Calculated properties

With r²SCAN+rVV10, we obtain for the (112) surface of Cr2Mn3 (I4/mmm) a surface energy of 2.20 J/m2.